DFT results

We ran r2SCAN+rVV10 on triclinic Li4Ta7Nb5O32 in P1, No. 1 and found that its formation energy is -3.01 eV per atom.